| Crystal | Method | Remark | Result |
|---|---|---|---|
| CaS (100) [Fm-3m]/InSe (0001) [P63/mmc] | r²SCAN+rVV10 | - | work per unit area to separate the interface into two free surfaces 0.268 J m-2; shortest nearest-neighbor distance across the interface 3.40 Å; interface dipole potential step ΔV -0.190 eV |
| Cmcm CsCuO(100) on Pbca HfO2(010), fit 2 | r²SCAN+rVV10 | - | work per unit area to separate the interface into two free surfaces 1.18 J m-2; shortest nearest-neighbor distance across the interface 2.00 Å; interface dipole potential step ΔV -2.41 eV |
| P63/mmc Hf2S(10-10) on Pmn21 Te2SO7(010) | r²SCAN+rVV10 | this method failed a lab check: work of separation | work per unit area to separate the interface into two free surfaces 0.864 J m-2 |
| BaSe (100) [Fm-3m]/KO (010) [Cmce] | r²SCAN+rVV10 | - | work per unit area to separate the interface into two free surfaces 0.772 J m-2; shortest nearest-neighbor distance across the interface 2.64 Å; interface dipole potential step ΔV 1.47 eV |